DFT results

Q: What does BEEF-vdW (Quantum ESPRESSO) give for O2 on Ru(0001) at +2% strain, with oxygen at 3/4 ML?
A: The ΔE‡(O₂ dissociation) is 0.21 eV, the O₂ dissociative adsorption energy E_ads is -3.34 eV and the work function prior to adsorption of O₂ is 6.64 eV.